- beta-Si₃N₄, vacancy–C defect pair (Va_Si–C_Si), charge 0, spin 1, about C1 symmetry, nucleus: Si with 4 N at 1.72 to 1.74 Å, 1.72 Å from the atom with the most spin: hybrid DFT (HSE06) (remark: the ground state is unsure) spin-up minus spin-down electron count in the atom's Voronoi cell 0.002 electrons, N_s↑ − N_s↓ in the atom's PAW sphere -0.003 electrons, N_p↑ − N_p↓ in the atom's PAW sphere -0.006 electrons, integrated d spin density inside the atomic PAW sphere 0.008 electrons
- 4H-SiC (space group P63mc), Ti on Si's site next to a vacancy of C, 4H polytype, charge +1, spin 1/2, on the hexagonal site of C and the quasi-cubic site of Si, about Cs symmetry, nucleus: Si with 4 C at 1.89 to 1.91 Å, 3.37 Å from the atom with the most spin: PBEsol on HSE06 geometries spin-up minus spin-down electron count in the atom's Voronoi cell 0.004 electrons
- Si, F–vacancy defect pair (Fᵢ–Va_Si), charge -1, spin 1, about C3v symmetry, nucleus: Si with 4 Si at 2.36 to 2.37 Å, 3.91 Å from the atom with the most spin, mean of 6 alike: r2SCAN on HSE06 geometries spin-up minus spin-down electron count in the atom's Voronoi cell 0.027 electrons
- baddeleyite-type HfO₂, Si–C defect pair (Si_Hf–C_O), charge +3, spin 1/2, on the O site with 3 Hf at a mean 2.08 Å, about C1 symmetry, nucleus: Hf with 7 O at 2.04 to 2.42 Å, 3.2 Å from the atom with the most spin: DD-PBE0 on HSE06 geometries spin-up minus spin-down electron count in the atom's Voronoi cell 0.014 electrons
- alpha-quartz SiO2 (space group P3221), C on Si's site next to Ga on Si's site, charge 0, spin 1/2, about C1 symmetry, nucleus: Si with 4 O at 1.60 to 1.66 Å, 1.66 Å from the atom with the most spin: PBEsol on HSE06 geometries spin-up minus spin-down electron count in the atom's Voronoi cell -0.005 electrons
- beta-Ga2O3 (space group C2/m), F on O's site next to a vacancy of Ga, charge +1, spin 3/2, on the Ga site with 4 O at a mean 1.84 Å and the O site with 3 Ga at a mean 1.91 Å, about Cs symmetry, nucleus: F with 2 Ga at 1.96 Å, part of the defect, 3.06 Å from the atom with the most spin: PBEsol on HSE06 geometries (remark: the ground state is unsure) spin-up minus spin-down electron count in the atom's Voronoi cell 0.003 electrons
- orthorhombic Si₂N₂O (space group No. 36), vacancy–O defect pair (Va_N–O_N), charge -1, spin 1/2, about C1 symmetry, nucleus: Si with 1 O at 1.63 Å and 3 N at 1.71 to 1.73 Å, 5.26 Å from the atom with the most spin: r2SCAN on HSE06 geometries spin-up minus spin-down electron count in the atom's Voronoi cell 0.013 electrons
- zincblende Si₀.₅Ge₀.₅, O–H defect pair (Oᵢ–Hᵢ), an ordered alloy, charge 0, spin 1/2, about Cs symmetry, nucleus: Si with 1 H at 1.52 Å, 1 O at 1.63 Å and 2 Ge at 2.35 Å, 3.13 Å from the atom with the most spin: r2SCAN on HSE06 geometries (remark: this charge is never the stable one) spin-up minus spin-down electron count in the atom's Voronoi cell 0.038 electrons
- InGaZnO4 (space group P2/m), Zn on Ga's site next to Zn on Ga's site, Ga and Zn ordered in rows, charge 0, spin 1, about C2h symmetry, nucleus: Zn with 4 O at 1.93 to 2.01 Å, part of the defect, 2.01 Å from the atom with the most spin, mean of 2 alike: hybrid DFT (HSE06) spin-up minus spin-down electron count in the atom's Voronoi cell 0.018 electrons, N_s↑ − N_s↓ in the atom's PAW sphere -0.010 electrons, N_p↑ − N_p↓ in the atom's PAW sphere -0.013 electrons, integrated d spin density inside the atomic PAW sphere 0.040 electrons
- anatase (TiO₂), Ti-site Cu (Cu_Ti), charge -1, spin 1, about D2d symmetry, nucleus: Ti with 6 O at 1.90 to 2.01 Å, 3.01 Å from the atom with the most spin, mean of 4 alike: PBEsol on HSE06 geometries spin-up minus spin-down electron count in the atom's Voronoi cell 0.000 electrons
- zircon-type HfSiO₄, vacancy–N defect pair (Va_O–N_O), charge 0, spin 1/2, about Cs symmetry, nucleus: Hf with 7 O at 2.04 to 2.23 Å, 3.71 Å from the atom with the most spin: r2SCAN on HSE06 geometries (remark: this charge is never the stable one) spin-up minus spin-down electron count in the atom's Voronoi cell 0.113 electrons
- gallium arsenide GaAs, vacant Ga site (Va_Ga), charge 0, spin 3/2, about C3v symmetry, nucleus: As with 3 Ga at 2.46 Å, with the most spin: r2SCAN on HSE06 geometries spin-up minus spin-down electron count in the atom's Voronoi cell 0.547 electrons
- aluminum nitride AlN, Al-site C (C_Al), charge 0, spin 1/2, about Cs symmetry, nucleus: Al with 4 N at 1.87 to 1.94 Å, 2.76 Å from the atom with the most spin, mean of 2 alike: DD-PBE0 on HSE06 geometries spin-up minus spin-down electron count in the atom's Voronoi cell 0.011 electrons